{"formula": "In2CuCo", "sg": "No. 187", "case": "P = 6 GPa", "xc": "revPBE", "magnetic moment per atom [μ_B/atom]": 0.20}
{"formula": "Al9CdMnMo", "sg": "No. 187", "xc": "r²SCAN", "magnetic moment per atom [μ_B/atom]": 0.21}
{"formula": "gadolinium oxyselenide (Gd2O2Se)", "sg": "No. 164", "xc": "GGA-PBEsol", "magnetic moment per atom [μ_B/atom]": 2.80}
{"formula": "rhenium ditelluride (ReTe2)", "sg": "No. 205", "xc": "HSE", "magnetic moment per atom [μ_B/atom]": 0.34}
{"formula": "NiCo2Fe", "sg": "No. 123", "xc": "GGA-PBEsol", "magnetic moment per atom [μ_B/atom]": 1.61}
{"formula": "manganese dibromide (MnBr2)", "sg": "No. 12", "case": "P = 1.5 GPa", "xc": "vdW-DF-C09", "magnetic moment per atom [μ_B/atom]": 0.00}
{"formula": "MnGeN2", "sg": "P3m1", "xc": "HSEsol", "remark": "not the ground state", "magnetic moment per atom [μ_B/atom]": 1.21}
{"formula": "alpha-strontium manganese trioxide", "sg": "No. 194", "case": "(0001) plane strained biaxially by -3%", "xc": "GGA-PBE", "remark": "not the ground state", "magnetic moment per atom [μ_B/atom]": 0.60}
{"formula": "NiPtCo", "sg": "No. 44", "case": "(001) plane strained biaxially by +1%", "xc": "GGA-PBE", "magnetic moment per atom [μ_B/atom]": 0.98}
{"formula": "BaMnSb2", "sg": "I4/mmm", "case": "at 0.5 GPa", "xc": "r2SCAN+rVV10", "magnetic moment per atom [μ_B/atom]": 0.00}
{"formula": "Ni6CoMn", "sg": "No. 123", "case": "(001) plane strained biaxially by +1.6%", "xc": "GGA-PBEsol", "magnetic moment per atom [μ_B/atom]": 1.14}
{"formula": "TlNiTi", "sg": "No. 189", "xc": "GGA-PBEsol", "magnetic moment per atom [μ_B/atom]": 0.13}